Computed values

hybrid DFT (HSE06) gives Ag2SrTa2O7 (C2/m) a theoretical VBM–CBM gap of 2.90 eV.